{"formula": "Ag1 Sb1 Se2", "sg": "R-3m, no. 166", "observed": "Ag1 Sb1 Se2 (Fm-3m): formation enthalpy -91 kJ/mol (298 K, EMF)", "xc": "DFT-r2SCAN", "formation energy [eV per atom]": -0.21}
{"formula": "Ti2Si3C5", "sg": "I-4m2", "xc": "DFT-r2SCAN", "formation energy [eV per atom]": -0.28}
{"formula": "O1 S3 W6", "sg": "Amm2, no. 38", "xc": "r²SCAN+rVV10", "formation energy [eV per atom]": -0.23}
{"formula": "Bi3 Cs4 Tl1", "sg": "Pmm2, no. 25", "xc": "DFT-r2SCAN", "formation energy [eV per atom]": -0.46}